First-principles data

- a 2-atom Ta cluster on Si(100)-(2×1), with one H on each dimer atom, lowest form found, including any reaction with the surface: HSE06+D3(BJ)//r2SCAN+rVV10 (remark: the same calculation in r2SCAN+rVV10 missed its lab check; an atom lies within the surface; includes the cost of raising sunken adatoms to the surface; it reacts with the surface, and a lower structure may well be missing) average adatom–adatom binding energy per atom of the cluster, isolated-adatom reference (positive = attractive) 0.56 eV